crystal; space group; system; theory; result
Ti6Nb2VZn3; Cmmm; (001) plane strained biaxially by -1.2%; HISS; "average DOS within approximately ±0.4 eV of the Fermi level 0.790 states/eV per atom; elastic strain energy 2.073 meV/atom; average in-plane normal stress (+ tensile, − compressive) -1.637 GPa"
ZrAu; P4/nmm; -; revTPSS; average DOS within approximately ±0.4 eV of the Fermi level 0.546 states/eV per atom
SrCaPt2Ge2Si4; Amm2; -; TPSS; "average DOS within approximately ±0.4 eV of the Fermi level 0.304 states/eV per atom; enthalpy of mixing ΔH_mix from the I4mm end members CaPtGeSi2 and SrPtGeSi2 2.109 meV/atom"
Sc6Ir3Cu2Ag; Immm; -; r2SCAN+SOC; average DOS within approximately ±0.4 eV of the Fermi level 0.541 states/eV per atom